First-principles data

tetragonal Co3BiO8 [No. 76] by r2SCAN+U -> shear modulus of elasticity 62 GPa, elastic modulus (E) 156 GPa
(211) L12 InPt3 surface by r2SCAN -> E_vac − EF 4.85 eV
Ni2ScSbO6 [R3] by r2SCAN -> bulk modulus B 192 GPa
monoclinic InCdAgSe3 [No. 8] by r2SCAN+rVV10 -> shear modulus of elasticity 12 GPa, elastic modulus (E) 35 GPa
cubic NiLaSb [No. 216] by r2SCAN -> computed band gap 0.57 eV
BaPd3P2 [C2/m] by r2SCANh -> heat of formation -0.81 eV/atom
monoclinic AuSrO2 [No. 12] by HSE06 -> computed band gap 2.88 eV
ZnAlSbTe [Pmn21] by r2SCAN+rVV10 -> heat of formation -0.38 eV/atom
Zr3TaC4 [Pm-3m] by PBEsol+DMFT at 600 K with a fixed double counting -> magnetic-ion contribution to the states at the poorer edge of the DMFT gap (0 if there is no gap or a wide band sets it) 0.00 %
(11-1) monoclinic LiPH2Se2 surface [No. 12] by r2SCAN -> surface energy σ 0.10 J/m^2
orthorhombic MgCu2SiSeS3 [No. 31] by r2SCAN+rVV10 -> heat of formation -0.79 eV/atom
(110) tetragonal GaHf2 surface [No. 140] by r2SCAN -> surface energy σ 2.22 J/m^2